First-principles data

Task: estimate the r²SCAN result for the (11-20) hexagonal gallium nitride surface [P6cc].
Answer: surface energy per unit area 1.08 J/m²

Q: What does r²SCAN give for the (110) cubic Sr3SbBr3 surface [I4_132]?
A: The surface energy per unit area is 0.30 J/m².

Q: What does r²SCAN give for the (20-1) monoclinic intermetallic Y5Co4Ga3 surface [Pm]?
A: The surface energy per unit area is 1.20 J/m².

Q: What does r2SCAN+rVV10 give for the (110) surface of cubic magnesium beryllium carbide (MgBe31C16) [I-43m]?
A: The surface energy per unit area is 2.19 J/m².